First-principles data

DFT-r2SCAN gives the magnesium–hydrogen complex (Mg_Sc–Hᵢ) in C-type Sc₂O₃ (charge state 0, at the Sc site coordinated by 6 O at 2.08–2.16 Å) (remark: such values missed their lab check, which had only other elements) a ΔE_B(Sc 2p) relative to the perfect crystal (initial state, mean of 2 atoms 3.2 Å from the defect centre, 3rd highest value among 3 kinds of site there) of 0.01 eV, a ΔE_B(Sc 2p) relative to the perfect crystal (initial state, mean of 2 atoms 3.2 Å from the defect centre, 2nd highest value among 3 kinds of site there) of 0.08 eV, a Sc 2p binding energy shift from the defect-free crystal in the initial-state approximation, for one atom 3.2 Å from the defect centre (highest value of 3 site types at this distance) of 0.21 eV and an initial-state Sc 2p core-level binding-energy shift relative to the perfect crystal, averaged over 2 atoms 3.9 Å from the defect center of -0.15 eV.